Calculated properties

crystal, symmetry, system, theory, remark, result
V_Ga near the Al2O3/In0.5Ga0.5As(001) interface with As termination, -, "In0.5Ga0.5As side of interface 2, 8.4 Å in, lower (001) face of In0.5Ga0.5As with As termination against Al2O3, 4 As first neighbours", hybrid DFT (HSE06), one site in one model; one charge is only metastable; the defect moves or rebonds away from this site; not converged with the cell's size; this method missed its lab check, "trap energy E_T − E_V for the +1/-3 transition, with respect to the a-Al2O3 valence band 4.18 eV; trap level (+1/-3) below E_C of a-Al2O3 1.26 eV"
"indium zinc oxide (amorphous, 1 In per 5 Zn)", -, "In atom (bonded to 4 O; 3.25 Å from the defect) at an O vacancy with one H 4.0 Å away (charge -1; as H on metal; the missing O was bonded to 4 Zn; the metals nearest to the vacant site are In at 1.9 Å, Zn at 2.0 Å, Zn at 2.0 Å, Zn at 2.0 Å and In at 3.2 Å)", DFT (r2SCAN), "not checked against measurements; a learned potential made the glass; it may ionize in a larger cell; metals trap two of the electrons, and in HSE06 such forms are almost never as stable as charge +1; without the cell's charged background, about 0.2 eV higher per unit of positive charge; with the core hole its sign may differ", initial-state contribution to the In 1s binding energy shift from the average over In atoms in the defect-free film 0.42 eV; initial-state In 1s core-level binding energy shift relative to the same atom in the defect-free structure 0.09 eV
"gallium zinc oxide (amorphous, 5 Ga per 1 Zn)", -, hydroxyl's O at interstitial H (charge +1), r2SCAN with half a core hole, such values missed their lab check; a learned potential made the glass; some sites include a lasting rearrangement of the glass, "mean O K-edge onset energy of the 4 sites coordinated by 1 Ga and 1 Zn (at a cross section of 0.25 Mb, 1 eV broadening, aligned to the experimental ZnO peak) 533.98 eV; center of gravity of the O K-edge absorption from 528 to 548 eV (mean of 33 sites, 1 eV broadening, energy scale calibrated to the measured ZnO peak) 540.52 eV; O K-edge absorption centroid (528–548 eV, 1 eV broadening, calibrated to the measured ZnO peak, minimum over 33 sites) 539.92 eV; O K-edge absorption centroid (528–548 eV, 1 eV broadening, calibrated to the measured ZnO peak, maximum over 33 sites) 540.96 eV; 1σ(E_centroid) for O K-edge XAS over 33 sites 0.28 eV; normalized first moment of the O K-edge absorption spectrum over 528–548 eV (1 eV broadening, calibrated to the measured ZnO peak, 24-site average for O bound to 2 Ga) 540.60 eV"
amorphous 2:1:3 indium-gallium-zinc oxide, -, "O atom (neighbours Zn at 1.97 Å (which has 4 O), In at 2.03 Å (5 O), In at 2.13 Å (6 O)), defect-free, melt-quenched sample 6, broadened by 1 eV, energy scale aligned to the experimental peak of ZnO", LAK with a full core hole on r2SCAN geometries, not checked against measurements; a learned potential made the glass, maximum cross-section σ_max of the 1st of 2 O K-edge absorption peaks 1.11 Mb; σ_abs at O K-edge peak 2 of 2 0.61 Mb
the reaction Pt(CH3)3(Cp)* → Pt(CH3)3* + (Cp)* on Si-terminated PtSi(011) (axes b < a < c) precovered with 5.7 I per nm², -, 1.58 nm² cell, RPBE//rev-vdW-DF2, "the surface itself rearranges; the layer rearranges into a higher form than its reference, and a lower one may exist; the clean surface's value is doubtful; it binds differently on the clean surface", "transition-state destabilisation relative to the clean surface, both energies referenced to the gas (positive = less stable) 1.67 eV"
α-cristobalite SiO2(101) surface with 4.9 single silanol groups per nm², -, "O atom (in C3H11AlNO3; bonded to H and O; accepting an H bond from O) of the adsorbed product of the step O-AlH2(NMe3)* + O3 → O-AlH(NMe3)(OOOH)* (earlier: AlH3(NMe3) binds at O-H and loses H as H2), areal coverage of 0.61 per square nanometer", PBEsol ΔSCF on r2SCAN+rVV10 geometries, "not checked against measurements; the product may have lower forms; less sure, as electrons probably drifted into a level that the hole pulls down", chemical shift ΔE_b of the oxygen 1s binding energy relative to oxygen bonded to oxygen in O3 vapour -1.34 eV
otherwise clean (10-10)-oriented AlN surface, -, "reaction GaCl3(g) + NH2* → NH(GaCl2)* + HCl(g) (exchange with a surface group; the two bonds swap partners) at a surface Al atom, with an H-terminated N neighbour, 1.23 nm² supercell", rev-vdW-DF2//r2SCAN+rVV10, not checked against measurements; the reference surface relaxed to a lower form; the surface rearranged as it relaxed, "adsorption energy before reaction (negative if bound) -3.46 eV; net reaction energy including product desorption, from separated reactants to separated products -1.06 eV"
clean (100) surface of TiN, -, "surface Ti atom (bonded to 5 N and H, and to Si of the adsorbate; 0.1 Å below the adsorbate-free surface's top heavy atom) beside the adsorbed product of the step SiH3(NiPr2) → SiH3* + NiPr2*, areal coverage of 0.86 per square nanometer", RPBE ΔSCF on r2SCAN+rVV10 geometries, "its lab check passed, but had no case like this; the product may have lower forms", Ti 2p3/2 binding energy shift relative to the substrate peak 0.10 eV
reaction Ti(cyclo[CCHCHCHCH])(CH3)2(Cp)* → Ti(CH3)2(Cp)* + cyclo[CCHCHCHCH]* on Si-terminated C49-TiSi2(021) (axes a < c < b), -, -, rev-vdW-DF2, DFT didn't follow the whole path, "d(Ti–C) at the transition state for the bond being cleaved 2.96 angstrom; magnitude of the imaginary vibrational wavenumber at the saddle point, slab kept rigid 61 cm⁻¹; total net Bader charge of the adsorbed species in the TS geometry -0.74 e; ΔZPE‡ (forward) -0.10 eV"
Cl-covered Si(111), -, "reaction SiH4(g) + Cl* → SiH3* + HCl(g) (exchange with a surface group; the two bonds swap partners) at a surface Si atom, 1.15 nm² cell", transition-state theory on HSE06-D3(BJ)//r2SCAN+rVV10, not checked against measurements; a lower path may exist, "log10 reaction rate (s⁻¹ per free site, from the gas, 1 Torr, 400 °C) -25.8; log10 reaction rate (s⁻¹ per free site, from the gas, 1 Torr, 600 °C) -19.1; log10 reaction rate (s⁻¹ per free site, from the gas, 1 Torr, 800 °C) -14.9; log10 reaction rate (s⁻¹ per free site, from the gas, 1 Torr, 1000 °C) -11.9"
zinc-blende InP, F-43m, "Se–vacancy complex (Se_P–V_In), charge -1, spin 1/2, about Cs symmetry, nucleus: P with 3 In at 2.51 to 2.53 Å, 4.02 Å from the atom with the most spin, mean of 2 alike", hybrid DFT (HSE06), the isotropic part lacks core polarization, isotropic component of the phosphorus-31 hyperfine tensor 57.0 MHz; ³¹P anisotropic hyperfine coupling constant b (A∥ = a + 2b) 6.59 MHz
HfO2, Pca21, "W on Hf's site, charge -1, spin 3/2, about C1 symmetry, nucleus: Hf with 7 O at 2.05 to 2.27 Å, 3.4 Å from the atom with the most spin", hybrid DFT (HSE06), hardly checked against measurements for such a metal; the electron may be partly the host's own; the isotropic part lacks core polarization, isotropic component of the ¹⁷⁷Hf hyperfine tensor 7.00 MHz; axial part (A∥ − A_iso)/2 of the ¹⁷⁷Hf hyperfine tensor 0.20 MHz